Si(110) surface with its remaining dangling bonds terminated by H, reaction Si3H8(g) → Si2H5* + SiH3* (dissociative adsorption) at two top atoms that face each other across a trough (bare Si and bare Si), 1.25 nm² cell
functional: r2SCAN+rVV10
length of the new Si-Si bond in the product (shorter of two): 2.36 Å
length of the new Si-Si bond in the product (longer of two): 2.36 Å